Computed values

r²SCAN+DMFT at 600 K, paramagnetic, with an assumed rate for phonons run on CrIr2O6 in P4_2/mnm, double counting: following, bands: r2scan, kelvin: 600 finished: paramagnet's resistivity at 600 K by DMFT = 260 μΩ cm, paramagnet's Seebeck coefficient at 600 K by DMFT = 4 μV/K